DFT results

At the DFT-PBEsol level, Sb_Cu in Cu2SiS3 in Cmc21 (1/12 substitution) shows a substitution energy E_sub of 2.71 eV.
According to DFT-r2SCAN, the (010) surface plane of lithium aluminum selenide in Pna21 (4.1 Å thin film) has a VBM depth below vacuum of 6.31 eV.
At the DFT-r2SCAN level, MgZrGa6 in P4/mmm shows a N(E) within ~0.4 eV of EF of 0.336 states/eV per atom.
At the r²SCAN+rVV10 level, MgBe3Te4 in P-43m shows a V/N of 25.1 Å3/atom.
At the DFT-r2SCAN level, the (110) surface plane of Sr4ZnIn3 in P4/mmm (5.6 Å thin film) shows a WF of 2.70 eV.
At the DFT-HSE06 level, Ga_Hg in Mg2CdHgSe4 in I-42m (1/4 substitution) shows a theoretical widest band gap in the vicinity of the Fermi level of 1.842 eV and a theoretical HOMO-LUMO gap of 0.000 eV.
At the TM level, the (110) surface plane of PdAl4Si in I41/amd (4.2 Å thin film) shows a N(E) within ~0.2 eV of EF of 0.420 states/eV per atom.
According to DFT-PBEsol, Ga_Sn in Zr6IrSn2 in P-62m (1/6 substitution) has a substitution energy E_sub of 0.32 eV.
According to r²SCAN+SOC, the (100) surface plane of Hf2ZrC3 in I4/mmm (9.8 Å thin film) (remark: doubtful: it includes the strain energy of another functional's geometry) has a γ_surf of 3.68 J m⁻².
According to HSEsol, Sn_Fe in Co2FeAl in Fm-3m (1/8 substitution) has a N(E) within ~0.4 eV of EF of 0.384 states/eV per atom, a spin polarization near EF of -25.68 %, a total magnetic moment per cell of 37.5 μ_B and a largest local spin magnetic moment μ_spin of 3.188 μ_B.
According to WC, the (110) surface plane of MnFe3PtNi3 in P4mm (3.7 Å thin film) has a theoretical bandgap energy of 0.00 eV.
According to DFT-PBEsol, the (101) surface of Ta5Rh4Pd in P4/mmm (8.4 Å film) has a γ_surf of 2.90 J m⁻².
According to DFT-r2SCAN, Mg2Ge2SbAs3 in C2 has a formation enthalpy of -0.29 eV/atom.
At the DFT-r2SCAN level, Ca2Pd3RhGe2P2 in C2 shows a mass density of 6.753 g cm⁻³, a mean nearest-neighbour distance of 2.543 Å, a cell parameter a of 5.884 Å, a lattice parameter b of 9.992 Å, a c-axis lattice parameter of 5.935 Å and a β angle of the conventional unit cell of 90.09 degrees.
At the N12-SX level, the (100) surface plane of Au3InSb2 in I4/mmm (7.9 Å thin film) shows a theoretical bandgap energy of 0.00 eV.
At the DFT-PBEsol level, neutral V_Al (3-fold site) in CoAl3 in P-3m1 (36-atom supercell, Al-rich conditions) shows an E_f of 1.51 eV.